DFT results

According to r²SCAN ΔSCF on r²SCAN+rVV10 geometries, an F atom (in F4Ta; bonded to Ta, and to Hf of the surface; F-Ta 2.13 Å, F-surface Hf 2.08 Å) of reacted TaF5 (split into F4Ta (on Hf and O) and F (on Hf)) on bare monoclinic HfO2(-111) (coverage 0.76 per nm²) (remark: not checked against measurements; other products may be lower) has a F 1s chemical shift referenced to gas-phase TaF$_5$, mean of 5 F bonded to Ta of -2.76 eV, an initial-state term of the F 1s core-level binding-energy shift relative to F with an Ta neighbour in gaseous TaF$_5$, averaged over 5 such atoms of -1.23 eV and a final-state part of the F 1s XPS binding-energy shift relative to F bonded to Ta in isolated TaF$_5$, mean over 5 such atoms of -1.53 eV.
According to DD-PBE0 on HSE06 geometries, C on Si's site next to Te on Si's site in diamond cubic Si (space group Fd-3m) (charge +1, spin 1/2, about C3v symmetry, nucleus: Si with 1 C at 1.92 Å and 3 Si at 2.36 to 2.41 Å, 1.92 Å from the atom with the most spin, mean of 3 alike) (remark: sensitive to the k-mesh; rough, as it's sensitive to the k-mesh; the isotropic part lacks core polarization) has a ²⁹Si Fermi contact term of 16.9 MHz and an axial spin-dipolar term b of the ²⁹Si A-tensor (A∥ = a$_{iso}$ + 2b) of 0.49 MHz.